{"compound": "zinc-blende BP", "space_group": "F-43m", "system": "Cr on B's site, charge +1, 2 unpaired electrons", "method": "hybrid DFT (HSE06)", "remark": "from a small supercell, whose images affect the defect strongly", "nearest-neighbor Cr–P distance (4 P atoms) [Å]": 2.20, "force constant k of the Cr–P stretch (4 nearest P atoms) [eV/Å²]": 14.8}